With GGA-PBEsol, we obtain for Si_Ge in HfCoGe (hafnium cobalt germanide) (P4/nmm) (on 1 of 8 sublattice sites) a DOS within ~0.4 eV of EF of 0.698 states/eV per atom.
Calculations on neutral Zr_i in Zr3V2Ge3 (zirconium vanadium germanide) (P6_3/mcm) (32 atoms per supercell) with r²SCAN yield a DOS within ~0.4 eV of EF of 0.570 states/eV per atom.
With r²SCAN, we obtain for neutral V_N in Mg2Sc6N (magnesium scandium nitride) (Fm-3m) (36 atoms per supercell) a DOS within ~0.4 eV of EF of 1.087 states/eV per atom.
With mBEEF, we obtain for the Rh-Pt-Ga compound RhPtGa4 (P4/mmm) a DOS within ~0.4 eV of EF of 0.424 states/eV per atom.
With HISS, we obtain for neutral Sn_i in La2Pd6BSn (C2/m) (30 atoms per supercell) a DOS within ~0.4 eV of EF of 0.362 states/eV per atom.
With vdW-DF-cx, we obtain for neutral V_Ga (4-fold site) in Sr-Au-In-Ga compound Sr2Au4InGa3 (P-4m2) (30 atoms per supercell) a DOS within ~0.4 eV of EF of 0.458 states/eV per atom.
Calculations on AuCu2AlS4 (gold copper aluminum sulfide) (I-42m) with SOGGA yield a DOS within ~0.4 eV of EF of 0.599 states/eV per atom.
Calculations on Bi_Ag in Ti-Ag compound Ti2Ag (I4/mmm) (on 1 of 9 sublattice sites) with optPBE-vdW yield a DOS within ~0.4 eV of EF of 0.930 states/eV per atom.
With GGA-PBEsol, we obtain for Y3PtIn5 (P31m) a DOS within ~0.4 eV of EF of 0.321 states/eV per atom.
Calculations on W_Ti in Ti2GaN (titanium gallium nitride) (P6_3/mmc) (on 1 of 16 sublattice sites) with r²SCAN yield a DOS within ~0.4 eV of EF of 0.416 states/eV per atom.
With GGA-PBEsol, we obtain for CaCu6As2 (P4/mmm) a DOS within ~0.4 eV of EF of 0.334 states/eV per atom.
With r²SCAN, we obtain for neutral Ge_Fe (site 1 of 3) in Fe12CoGe3 (iron cobalt germanide) (Pm-3m) (32 atoms per supercell) a DOS within ~0.4 eV of EF of 0.699 states/eV per atom, a spin polarisation in the vicinity of the Fermi level of -45.26 %, a total spin magnetic moment of the cell of 57.45 Bohr magnetons and a largest single-site spin moment (m_max) of 2.817 Bohr magnetons.
With HSEsol, we obtain for neutral V_Ga in Ba-Ga compound BaGa (P6_3/mmc) (24 atoms per supercell) (remark: doubtful) a DOS within ~0.4 eV of EF of 0.665 states/eV per atom.
With HSEsol, we obtain for Se substituting for C in Ti3ZnCN (P-3m1) (1 in 8) a DOS within ~0.4 eV of EF of 0.288 states/eV per atom.
With LDA, we obtain for neutral H_i in Y5S6 (yttrium sulfide) (C2/m) (33 atoms per supercell) a DOS within ~0.4 eV of EF of 0.323 states/eV per atom.
Calculations on Hf6NiSe2 (P31m) with LDA yield a DOS within ~0.4 eV of EF of 0.636 states/eV per atom.
Calculations on HfZrS3 (C2/m) with GGA-PBEsol yield a DOS within ~0.4 eV of EF of 0.384 states/eV per atom.
Calculations on La2RhNiB2N2 (P-4m2) with r2SCAN+rVV10 yield a DOS within ~0.4 eV of EF of 0.276 states/eV per atom.
Calculations on neutral Pd_Ga in Nb-Pd-Ga compound Nb6PdGa (Pm-3) (32 atoms per supercell) with GGA-PBEsol yield a DOS within ~0.4 eV of EF of 1.107 states/eV per atom.
Calculations on Au_Cu (6-fold site) in Ni3Cu3S8 (nickel copper sulfide) (R-3m) (on 1 of 6 sublattice sites) with r²SCAN yield a DOS within ~0.4 eV of EF of 0.615 states/eV per atom.
Calculations on P_As in HfZrAs2S2 (C2) (on 1 of 10 sublattice sites) with HSE yield a DOS within ~0.4 eV of EF of 0.126 states/eV per atom.
Calculations on Cr_Mo in A15 Mo3Al (on 1 of 24 sublattice sites) with GGA-PBEsol yield a DOS within ~0.4 eV of EF of 0.451 states/eV per atom.
Calculations on Y substituting for Hf in Hf2CSn (R-3m) (1 in 14) with GGA-PBEsol yield a DOS within ~0.4 eV of EF of 0.421 states/eV per atom.
With HSE, we obtain for neutral V_Ni in Hf-Pd-Ni-Al compound HfPdNiAl (P6_3mc) (32 atoms per supercell) a DOS within ~0.4 eV of EF of 0.419 states/eV per atom.